Simulation summary

Within r2SCAN, B on C's site in 3C-SiC (F-43m) (in its lowest form at each charge) (remark: not checked against measurements) is found to have an acceptor ionization energy (-/0) of 0.42 eV, a pressure coefficient of the energy separation from the VBM up to the (0/-1) level of 3 meV/GPa and a d[EC − ε(0/-1)]/dP of -5 meV/GPa. In experiments on SiC (3C, F-43m), the defect level above the valence band is 735 meV (for B, deep acceptor, C site, photoluminescence). Within PBEsol ΔSCF on r2SCAN+rVV10 geometries, a C atom (bonded to 3 H and C) of intact adsorbed BuOH on amorphous Al2O3 with 7.2 OH groups/nm² (adsorbed at a surface density of 0.90 × 10¹⁴ per cm²) (remark: one small patch, and a learned potential made the glass; the surface is metastable, as it has a lower form) is found to have an EB(C 1s) (adsorbate-free surface E_vac = 0, calibrated to one experimental line) of 290.05 eV. a free pair of neutral fluorine and gallium atoms (lowest potential curve found, separated-atom asymptote set to zero) was studied in scalar-relativistic PBE0 (remark: not checked against measurements), where its interaction potential at an internuclear distance of 1 Å equals 35.37 eV, its interaction potential at an internuclear distance of 1.1 Å equals 17.58 eV, its interaction potential at an internuclear distance of 1.2 Å equals 7.038 eV, its interaction potential at an internuclear distance of 1.3 Å equals 0.909 eV, its interaction potential at an internuclear distance of 1.4 Å equals -2.574 eV and its interaction potential at an internuclear distance of 1.5 Å equals -4.476 eV. Within transition-state theory on HSE06-D3(BJ)//r2SCAN+rVV10, the reaction N-H* + GaMe3 → N-GaMe2* + CH4 (first ligand exchange) on GaN(10-10) surface terminated by one NH2 per top-layer Ga and one H per top-layer N (cell cross-section 0.99 nm² parallel to the surface) (remark: r2SCAN+rVV10 missed its lab check on barriers; a higher saddle may lie on the way) is found to have a log10[k(100 °C)/s⁻¹], starting from the adsorbed state of -5.7, a log10[k(200 °C)/s⁻¹], starting from the adsorbed state of -1.8, a log10[k(300 °C)/s⁻¹], starting from the adsorbed state of 0.7 and a log10[k(400 °C)/s⁻¹], starting from the adsorbed state of 2.5. Within r2SCAN + SOC + Boltzmann transport with a constant mean free path, MgCu2-type SrAl2 (Fd-3m) (relaxed using the r2SCAN functional) (remark: the same calculation in r2SCAN missed its lab check) is found to have an apparent Hall density at T = 295 K based on the magnitude of the average RH of 1.55 ×10²² cm⁻³ and a μH(295 K) per nm of mean free path of 3.03 cm2/V·s. Within HISS, a V_Si-Li_i pair in Si-I (M_tot = 3 μ_B at q = 0, M_tot = 2 μ_B at q = -1) (remark: the spin is unsure; this method missed its lab check) is found to have an acceptor ionization energy (-/0) of 0.90 eV and a trap depth Ec − Et (-/0) of 0.51 eV. polar orthorhombic (Pca21) ZrO2 with Al on 6.25% of the cation sites and F on 3.12% of the anion sites (stress-free, one quasi-random Zr30Al2O62F2 cell, single domain, axis 1 the long one and 3 along the polarization as counted from fluorite) was studied in r2SCAN (remark: not checked against measurements), where its elastic stiffness C11 equals 299 GPa, its elastic stiffness C22 equals 374 GPa, its elastic stiffness C33 equals 380 GPa, its elastic stiffness C23 equals 128 GPa, its elastic stiffness C13 equals 88 GPa and its elastic stiffness C12 equals 114 GPa. Within r2SCAN+rVV10, the reaction Zr-O + H2O → Zr-OH + H-O of one molecule with one Zr-O bond in amorphous ZrSiO4 (at one 2.07 Å bond picked for a low transition state, with the attacked Zr bonded to 5 O, and the leaving O to 3 Zr at angles of 99° and 155° to the bond) (remark: a learned potential made the glass; other bonds change too) is found to have a zero-point contribution to the precursor-state energy (referenced to the gas-phase molecule and pristine glass) of 0.14 eV.